PBE gives cubic MgTiAgTl (F4̄3m) (on the lattice of MgHfAgTl) (remark: without LO-TO splitting) a highest-frequency Γ mode without LO–TO splitting of 185 1/cm.
PET-OMat-S (machine-learned potential) gives A15 Nb3Pt (Pm-3n) (at 8 GPa) (remark: without LO-TO splitting) a highest-frequency Γ mode without LO–TO splitting of 311 1/cm.
Stillinger-Weber (force field) predicts that a sheet of WTe2 (+3% biaxial strain in its plane) (remark: without LO-TO splitting) has a highest-frequency Γ mode without LO–TO splitting of 264 1/cm.
EAM (force field) gives orthorhombic Fe₃Co₄Pt (Cmmm) (remark: doubtful: it relaxed to a cell whose proportions differ from the given one's by over 8%; without LO-TO splitting) a highest-frequency Γ mode without LO–TO splitting of 326 1/cm.
LDA gives orthorhombic KMgHBr₂ (Pmmm) (remark: without LO-TO splitting) a highest-frequency Γ mode without LO–TO splitting of 1342 1/cm.
SevenNet-0 (machine-learned potential) predicts that CaMgFeH6 (F-43m) (-0.75% biaxial strain in the (110) plane) (remark: without LO-TO splitting) has a highest-frequency Γ mode without LO–TO splitting of 2013 1/cm.
PBEsol predicts that orthorhombic NbMoSi₄ (Cmmm) (remark: without LO-TO splitting) has a highest-frequency Γ mode without LO–TO splitting of 392 1/cm.
GFN1-xTB (tight binding) gives rock-salt TiC (Fm-3m) (remark: without LO-TO splitting) a highest-frequency Γ mode without LO–TO splitting of 379 1/cm.